DFT results

Formula	Space group	Functional	Remark	Speed of sound (shear waves, polycrystal) [km/s]	Debye temperature from elastic constants [K]
MnBe3Se4	P-43m	SevenNet-l3i5 (machine-learned potential)	not the ground state	2.775	341.7
CrRh2	I41/amd	DFT-PBEsol	-	3.808	535.2
HfZrPdS6	P1, #1	PET-MAD-S 1.6 (machine-learned potential)	-	2.049	240.3
Sc5SiSe2S2	C2/m, #12	DFT-r2SCAN	-	3.766	462.6
NiRhAgCu3	I4/mmm, #139	SevenNet-0 (machine-learned potential)	-	2.017	287.0
V3Pd6Cu2Ag	Cmmm, #65	PET-MAD-S 1.6 (machine-learned potential)	-	2.543	349.5
Zr2Ti2Fe2As3	Amm2, #38	PET-OMat-S (machine-learned potential)	doubtful: it relaxed to a cell whose proportions differ from the given one's by over 8%	3.218	424.3
CdHgZn2Se4	Pm	Stillinger-Weber (force field)	-	2.061	234.0
Hg2Al5In3Sb8Te2	Pm, #6	PET-OMAD-S (machine-learned potential)	-	1.968	206.6
BiIn3S6	P21/m, #11	DFT-PBEsol	-	1.878	218.2
Zn3CdSTe3	R3m, #160	PET-OMat-S (machine-learned potential)	-	1.949	212.0
Y4SnSbSeS	P2/m	PET-OMat-S (machine-learned potential)	-	2.497	277.9
Ag2AlGaSTe3	P1, #1	PET-OMAD-S (machine-learned potential)	-	1.794	198.9
FeCoPd2Ni5	Cm, #8	EAM (force field)	-	2.412	352.0
Ti6V6CrCu2	Fmmm, #69	MACE-MPA-0 (machine-learned potential)	-	2.254	311.9
ScFe4As2	P42/mnm, #136	DFT-PBEsol	-	3.184	452.9
Nb3HfV2GeSi2	Amm2, #38	SevenNet-l3i5 (machine-learned potential)	-	2.746	363.2
GdYNb2O8	I-4m2, #119	SevenNet-0 (machine-learned potential)	-	2.277	308.5
La8Ag6CuAu	I4/mmm	PET-OMat-S (machine-learned potential)	-	1.574	174.0
Sc4Li3AgSe8	I-4, #82	PET-OMat-S (machine-learned potential)	-	2.358	282.1
Co2Pt2Ni3	I4/mmm, #139	DFT-PBEsol	-	2.670	390.1
La3YPtCu3	Pmm2, #25	MACE-MPA-0 (machine-learned potential)	-	1.392	160.5
SrTl2AsP	P1, #1	PET-OMAD-S (machine-learned potential)	-	1.858	201.8
AgAu3Cd2O8	P-1	MACE-MPA-0 (machine-learned potential)	-	1.978	278.6